Calculated properties

Formula; System; Functional; Total magnetic moment per atom [μ_B/atom]
Sc₂Ni₆Si; slab cut parallel to the (100) plane, about 8 Å thick (on the ordered crystal's own axes), with Co for the outermost Ni; PBEsol; 0.3